DFT results

Q: What does PBE give for In₂AlP₃ [P3m1, #156] (remark: doubtful: it includes the strain energy of another functional's geometry)?
A: The E_form is -0.35 eV per atom.

Task: estimate the PBE+D3(BJ) result for Cu2PBr [P-6m2] (at 2 GPa).
Answer: volume 19.3 A^3/atom